{"compound": "Mg-Sc-Pd compound MgSc2Pd3", "space_group": "P4/mmm", "system": "neutral Pd monovacancy (V_Pd) (next to 6 Pd and 8 Sc), pure-element reservoirs, 24-atom supercell", "method": "OFR2", "formation enthalpy [eV]": 2.12}